DFT results

formula	space group	case	functional	remark	result
α-cristobalite SiO2(101) with a single-silanol density of 4.9 nm⁻²	-	band of the O-H stretch of weakly hydrogen-bonded OH bonded to Si (the lower in wavenumber of 2 such; 4 modes per cell) at the reacting site before the step O-H* + RuCpEt(CO)2 → O-Ru(C5H5)(CO)2* + C2H6, in-plane cell area of 1.6 nm²	rev-vdW-DF2	not checked against measurements	infrared intensity (per cell, field normal to the surface) 66 km/mol
triclinic ordered GeSe0.25S0.75	P-1	boron atom occupying a germanium lattice site, ordered alloy, Wyckoff position 2i, coordination 2 S + 1 Se, d_avg = 2.47 Å, Δμ = 0 relative to the pure elements	rev-vdW-DF2 with HSE06 band edges	a lower state may be missing; not checked against measurements	formation energy with Fermi level in mid gap 1.17 eV; most stable charge with Fermi level in mid gap 1 e
fluorinated β-Ga2O3(010) with 11.6 F/nm²	-	ligand transfer F* + BCl3 → Cl* + BFCl2, which hands Cl to a top Ga atom (originally bonded to 3 F and 2 O), surface area of 1.37 nm² per cell	HSE06-D3(BJ)//r²SCAN+rVV10	r2SCAN+rVV10 missed its lab check on barriers; a higher saddle may lie on the way; a more strongly bound state lies off this path; no saddle was found; the ligand ends on another atom; the surface is metastable, as it has a lower form	overall barrier (largest rise from any state to a later one, desorption included) 0.50 eV
Mo(110), with half a layer of O in threefold hollows (2×1), then modified (added F: 7.2 per nm²)	-	recoil ejection of MoO from the surface, kick along the outward normal to the group MoO as a whole with ligands that it shared with its neighbours, which has 10 Mo-Mo, 1 Mo-F, 1 Mo-O and 2 O-Mo bonds to the surface and whose Mo lies 1.42 Å below the highest atom, 1.12 nm² cell at 0 K, one trajectory after a recoil of 15.35 eV, the departing fragment being the kicked atoms with any ligands that hung on them, less any that have broken away	r²SCAN molecular dynamics	-	rise of the departing fragment (at 10.19 fs) 0.50 Å; rise of the departing fragment (at 22 fs) 1.00 Å; rise of the departing fragment (at 36.86 fs) 1.56 Å; rise of the departing fragment (at 50.81 fs) 2.05 Å; rise of the departing fragment (at 65.5 fs) 2.52 Å; rise of the departing fragment (at 84.01 fs) 3.01 Å
cassiterite (tin dioxide)	-	yttrium atom occupying a tin lattice site, charge 0, spin 1/2, about Cs symmetry, nucleus: Sn with 6 O at 1.99 to 2.14 Å, 2.14 Å from the atom with the most spin	HSE06	-	net spin on the atom (in its Voronoi cell) -0.006 electrons; net s spin on the atom (in its PAW sphere) -0.003 electrons; net p spin on the atom (in its PAW sphere) -0.007 electrons; net d spin on the atom (in its PAW sphere) -0.003 electrons; net f spin on the atom (in its PAW sphere) 0.001 electrons
aqueous cleavage of the Ge-Si bond of Ge(OH)2-Si on an edge of a ten-atom cage cut from silicon and capped with H, as on a (100) face, with Si elsewhere (a cluster model of SiGe) by F⁻	-	microsolvated by 3 extra waters, 1 mol/L etchant, associative route	ωB97M-V/SMD//B3LYP-D4	this method missed its lab check	Gibbs energy of the reactant complex relative to the separated reactants (25 °C) 20.1 kJ/mol; Gibbs energy of the first transition state relative to the separated reactants (Ge-F forms, 25 °C) 44.7 kJ/mol; Gibbs energy of the first intermediate relative to the separated reactants (adduct, 25 °C) 29.8 kJ/mol; Gibbs energy of the second intermediate relative to the separated reactants (with the bond broken and a new group on the center, 25 °C) 93.1 kJ/mol; Gibbs energy of the third transition state relative to the separated reactants (H transfer, 25 °C) 117.4 kJ/mol; Gibbs energy of the product complex relative to the separated reactants (25 °C) 43.3 kJ/mol
pristine anatase TiO2(101)	-	surface Ti atom (bonded to 5 O, and to O of the adsorbate; 0.7 Å below the adsorbate-free surface's top heavy atom) beside intact adsorbed EtCOOH, surface concentration Γ = 0.86 nm⁻²	HSE06 ΔSCF on r²SCAN+rVV10 geometries	less sure for a transition metal in a compound	core-level Ti 2p3/2 binding-energy shift (relative to the substrate's own line) 0.13 eV
Cl-terminated m-HfO2(-111) (9.2 Cl nm⁻²)	-	reaction Hf* + Cl* + H2O(g) → Hf(OH)* + HCl(g) at a top Hf atom (originally bonded to 4 O and 3 Cl), surface area of 1.31 nm² per cell	r²SCAN+rVV10	not checked against measurements; a state may be metastable; includes the strain of a crowded layer; may include a rearrangement of the surface	reaction energy of the ligand's uptake -1.08 eV